DFT results

wurtzite ZnO (P6_3mc), oxygen interstitial, charge +1, spin 1/2, about C1 symmetry, nucleus: Zn with 4 O at 1.91 to 2.07 Å, 2.07 Å from the atom with the most spin by HSE06 -> eQV_zz/h (⁶⁷Zn) 41.0 MHz, asymmetry of the EFG tensor 0.15, net spin within the atom's Voronoi cell 0.011 electrons, l = 0 projected spin population in the atom's PAW sphere -0.002 electrons, l = 1 component of the spin population in the atom's PAW sphere 0.003 electrons, d-orbital spin population in the atom's PAW sphere 0.010 electrons